DFT results

| Crystal | Symmetry | Case | Functional | Atomic volume [Å³/atom] |
|---|---|---|---|---|
| GaAlAsBi | Pmm2 | -1% uniaxial strain along [001] | PBE | 28.1 |
| Nb₃Co₃Ge₂Si | P6̄2m | - | PET-OMat-S (machine-learned potential) | 14.1 |
| GaAlPSb | P3m1 | - | PET-OMAD-S (machine-learned potential) | 24.4 |
| NaSbTe₂ | R3̄m | +3.6% uniaxial strain along [0001] | PBE+D3(BJ) | 31.4 |
| LiPtCrF₆ | P3̄1c | - | PBE+U | 12.3 |
| ordered Sn₀.₂₅Si₀.₂₅Ge₀.₅ | P4̄m2 | +0.75% biaxial strain in the (100) plane | SevenNet-l3i5 (machine-learned potential) | 25.4 |
| TaNbO₅ | Pm | +1% biaxial strain in the (001) plane | PET-MAD-S 1.6 (machine-learned potential) | 14.0 |
| CoTi | Pm-3m | - | LAK | 14.1 |